Computed values

With r2SCAN+SOC, we obtain for As1 Au2 Cs3 K1 P1 (space group Pm) (-2% biaxial strain in the (001) plane) a calculated lowest direct bandgap of 1.027 eV.

Calculations on Br2 Cl4 Cs2 Zr1 (space group C2/m) with HSE yield a calculated lowest direct bandgap of 4.551 eV.

With HSE, we obtain for Cd1 Te3 Zn2 (space group P3m1) (at 1.5 GPa) a calculated lowest direct bandgap of 1.843 eV.

Calculations on Ba3CaTa2O9 (space group P-3m1) with WC yield a calculated lowest direct bandgap of 3.433 eV.